DFT results

formula  symmetry  functional  B0 [GPa]
Bi2 Ca3 In6 Sb1  C2/m, No. 12  PET-OMat-S (machine-learned potential)  35